crystal; space group; system; functional; remark; top zone-centre optical mode [1/cm]
sodium tantalum oxide; R3c, rhombohedral; -; DFT-PBEsol; without LO-TO splitting; 943
tantalum(IV) sulfide; -; 2D sheet, +2% biaxial strain in its plane; DFT-PBE; without LO-TO splitting; 380